Calculated properties

PBEsol gives the band of the Si-H stretch of SiH bonded to three Si (mixed with the Ge-H stretch of GeH3 bonded to Si; 2 modes per cell) at the reacting site before the step GeH3* → GeH* + H2(g) (at two bonded surface atoms (Si-GeH3 and Si-H)) on otherwise H-terminated Si(110) (A_cell = 1.3 nm²) (remark: not checked against measurements) an infrared intensity per cell for polarization perpendicular to the surface of 8.5 km/mol. PBEsol gives the band of the bend of OH bonded to Si (mixed with the motion of the slab's own bonds; the higher in wavenumber of 2 such; one mode per cell) at the reacting site before the step O-H* + Si(nPr)Cl3 → O-SiCl3* + C3H8 on α-cristobalite SiO2(101) with 4.9 single silanols per nm² (1.6 nm² cell) (remark: not checked against measurements; rough, from few k-points) an IR band intensity per simulation cell (sum over both field directions parallel to the surface) of 100 km/mol. PBEsol predicts that the band of the symmetric Hf-N stretch of N bonded to two C and Hf (mixed with the rock of CH3 bonded to N; one mode per cell) at the reacting site after the step Si-H* + Hf(NMe2)4 → Si-Hf(NMe2)3* + HNMe2 on H-terminated Si0.5Ge0.5(100)-(2×1) (one H per dimer atom) (A_cell = 1.2 nm²) (remark: not checked against measurements; one random arrangement of the alloy; the product may have lower forms; rough, from few k-points) has an IR band intensity per simulation cell (sum over both field directions parallel to the surface) of 0.6 km/mol. r²SCAN+rVV10 gives the band of the N-N stretch of NH bonded to Al and N (mixed with the skeletal bend at Al bonded to four N; one mode per cell) at the reacting site after the step N2H4(g) → N2H3* + H* (at two bonded surface atoms (bare Al and bare N)) on clean AlN(10-10) (A_cell = 1.2 nm²) (remark: not checked against measurements; the product may have lower forms) an infrared intensity per cell for polarization perpendicular to the surface of 17 km/mol. rev-vdW-DF2 gives the band of the bend of OH bonded to Si (mixed with the bend of NH bonded to two Si; motion of the slab's own bonds; 9 modes per cell) on β-Si3N4(0001) (OH: 6.0 nm⁻², NH: 6.0 nm⁻²) (A_cell = 1.5 nm²) (remark: not checked against measurements) an infrared intensity per cell for polarization perpendicular to the surface of 220 km/mol. r²SCAN+rVV10 predicts that the band of the symmetric C-H stretch of CH3 bonded to Si (3 modes per cell) at the reacting site after the step O-H* + SiMe3(NMe2) → O-SiMe3* + HNMe2 on hydroxylated wurtzite ZnO(0001), with 5.6 bridging OH per nm² (1.1 nm² cell) (remark: not checked against measurements; the slab has an unscreened polarization field; the product may have lower forms) has an infrared intensity per cell for polarization perpendicular to the surface of 3.5 km/mol. PBEsol predicts that the band of the O-H stretch of OH bonded to three Ru (one mode per cell) at the reacting site after the step H2O → OH* + H* (H2O dissociates at a bond to H) on bare Ru(0001) surface (A_cell = 1.0 nm²) (remark: not checked against measurements; the product may have lower forms) has an infrared intensity per cell for polarization perpendicular to the surface of 46 km/mol. PBEsol predicts that the band of the umbrella of CH3 bonded to C (one mode per cell) at the reacting site after the step EtSH → SEt* + H* (EtSH dissociates at a bond to H) on bare Cu(111) surface (A_cell = 0.9 nm²) (remark: not checked against measurements; the product may have lower forms) has an infrared intensity per cell for polarization perpendicular to the surface of 0.1 km/mol. rev-vdW-DF2 predicts that the band of the Hf-O stretch of OH bonded to two Hf (mixed with the skeletal bend at Hf bonded to three Cl and three O; one mode per cell) at the reacting site before the step O-HfCl3* + H2O → O-HfCl2(OH)* + HCl (earlier: HfCl4 binds at O-H and loses Cl as HCl) on hydroxylated (-111) surface of monoclinic HfO2 with 2.3 terminal OH/nm² and 2.3 bridging OH/nm² (A_cell = 1.3 nm²) (remark: not checked against measurements; less sure, as it couples to atoms that were held) has an infrared intensity per cell for polarization perpendicular to the surface of 5.3 km/mol. PBEsol gives the band of the bend of SiH bonded to three C (mixed with the motion of the slab's own bonds; skeletal bend at C bonded to four Si; the 3rd highest in wavenumber of 3 such; one mode per cell) at the reacting site after the step SiH4(g) → SiH3* + H* (at two bonded surface atoms (bare Si and bare C)) on otherwise hydrogen-covered (11-20) face of 4H-SiC (A_cell = 1.1 nm²) (remark: not checked against measurements; the product may have lower forms; less sure, as it couples to atoms that were held) an infrared intensity per cell for polarization perpendicular to the surface of 0.7 km/mol. PBEsol predicts that the band of the bend of H bonded to Ge and Si (the lower in wavenumber of 2 such; one mode per cell) at the reacting site after the step SiH3* → SiH* + H2(g) (at two bonded surface atoms (Ge-SiH3 and Ge-H)) on otherwise H-terminated Ge(110) (A_cell = 1.4 nm²) (remark: not checked against measurements; the product may have lower forms) has an infrared intensity per cell for polarization perpendicular to the surface of 0.2 km/mol. PBEsol predicts that the band of the bend of OH bonded to two Al (mixed with the rock of CH3 bonded to Si; the 3rd highest in wavenumber of 3 such; 2 modes per cell) at the reacting site after the step O-H* + SiMe3Cl → O-SiMe3* + HCl on hydroxylated α-Al2O3(0001), with 15.3 bridging OH per nm² (1.4 nm² cell) (remark: not checked against measurements; the product may have lower forms) has an infrared intensity per cell for polarization perpendicular to the surface of 9.0 km/mol.